DFT results

| crystal | space group | system | theory | remark | result |
|---|---|---|---|---|---|
| A15 Mo3Ge | - | neutral vacant germanium site, 32-atom cell | DFT-LDA | - | density of states within about 0.4 eV of the Fermi energy 0.490 states/eV per atom |
| Al3Ga2P5 | I-4m2 | - | HSE06 hybrid DFT | - | calculated E_g 2.32 eV |
| Sc3Al2GaN6 | R3 | neutral N vacancy (site 2 of 4), 24-atom cell, from the pure elements | r2SCAN meta-GGA | - | ΔE_f 4.61 eV |
| RuIrCo3 | I4mm | (110) slab, 5.5 Å film | MACE-MPA-0 (machine-learned potential) | - | surface energy γ 2.60 J/m² |
| WC-type tantalum monoarsenide | - | neutral boron in an interstitial position, 36-atom cell | DFT (PBEsol) | - | density of states within about 0.4 eV of the Fermi energy 0.242 states/eV per atom |
| W3Ta2MoB2P2 | Pm | - | DFT-LDA | doubtful: it includes the strain energy of another functional's geometry | ΔE_f -0.41 eV atom⁻¹ |
| InGa2Al2Sb5 | R3m | - | DFT (PBEsol) | - | a 4.395 angstrom; unit-cell parameter c 53.76 angstrom; ρ_calc 5.080 g/cc; average nearest-neighbour interatomic distance 2.668 angstrom; closest atom–atom distance 2.640 angstrom |
| BNbO4 | I41/amd | (110) slab, 6.6 Å film | DFT (PBE) | doubtful: it includes the strain energy of another functional's geometry | surface energy γ 1.18 J/m² |